Simulation summary

When Ta_Ni in cubic NiAl (Pm-3m) (rich limits set by the pure elements or spontaneous vacancies, ignoring other compounds) is calculated with RPBE on r²SCAN geometries (remark: not checked against measurements), the solution energy of Ta under Ni-rich conditions, relative to bulk Ta is 2.71 eV and the solution energy of Ta under Al-rich conditions, relative to bulk Ta is 1.67 eV.

We ran RPBE on r²SCAN geometries on Ag_Si in orthorhombic TiSi2 (Fddd) (remark: not checked against measurements) and found that its E_sol(Ag), μ_Ag = E_bulk(Ag), μ_Si = E_bulk(Si) is 2.24 eV.